Simulation summary

compound & symmetry & theory & atomic volume [A^3/atom] \\
\hline
Si$_3$C$_5$ & Cm & rev-vdW-DF2 & 11.6 \\